Simulation summary

r2SCAN run on Be2Sc2Al4O11 in C2/c, no. 15 finished: ΔE_f = -3.26 eV atom⁻¹
optB86b-vdW run on Cs2PdBi2 in Cmce, no. 64 finished: average volume per atom = 36.9 Å³/atom
r2SCAN run on Hf5C4S2 in P-3m1, no. 164 finished: ΔE_f = -1.23 eV atom⁻¹
r2SCAN run on Hf2Ta4Rh7Sb6As(100) slab in P1, no. 1 finished: surface energy σ = 1.64 J/m^2